Simulation summary

crystal  symmetry  theory  remark  heat of formation [eV per atom]
HoOs2Sn2  I4/mmm  r2SCAN+rVV10  doubtful: it includes the strain energy of another functional's geometry  0.0